Computed values

Ta2Nb2Ru (space group C2/m) by HSE06 hybrid DFT (remark: doubtful: it includes the strain energy of another functional's geometry) -> energy of mixing ΔE_mix (reference states: Nb4Ru and Ta4Ru, both in space group R-3m) -56.94 meV per atom